DFT results

At the HSEsol level, the (11-20) face of Pb$_{2}$CdSTe$_{2}$ (P-3m1, no. 164) (slab thickness = 6.5 Å) shows an ionization energy of 4.95 eV.